crystal	symmetry	method	remark	enthalpy of formation [eV per atom]	expt.
intermetallic BaCuIn3	Pm-3m, No. 221	HSE06	-	-0.18	-
intermetallic YPd	Cmcm, No. 63	r²SCAN+SOC	-	-0.94	YPd (phase not stated): formation enthalpy -190 kJ/mol, or -0.984 eV/atom (298 K, high temperature calorimetry)
intermetallic Lu2AgSn	Fm-3m, No. 225	SCAN	doubtful: it includes the strain energy of another functional's geometry	-0.50	-
CuScGeS4	I-4, No. 82	PBEsol	-	-0.81	-